We ran r2SCAN meta-GGA on Nb4CN in Cmmm (on the lattice of Hf4CN) and found that its density of states within about 0.2 eV of the Fermi level is 0.733 states/eV per atom.
We ran GFN1-xTB (tight binding) on B5AlP4As2 in P3m1 and found that its shear modulus (Hill average) is 85.61 GPa, its Young's modulus (Hill average) is 210.1 GPa, its elastic constant C11 is 248.5 GPa, its elastic constant C12 is 59.43 GPa, its elastic constant C13 is 56.83 GPa and its elastic constant C33 is 316.9 GPa.